Computed values

tetragonal InAu2Sb (space group P4/mmm) | DFT (r2SCAN) | N(E) within ~0.4 eV of EF 0.376 states/eV per atom
tetragonal Ti2Fe2CoIrIn2 (space group P-4m2) | DFT-PBEsol | N(E) within ~0.4 eV of EF 0.478 states/eV per atom | ΔH_mix relative to TiFeIrIn (F-43m) and TiFeCoIn (F-43m) 2.646 meV atom⁻¹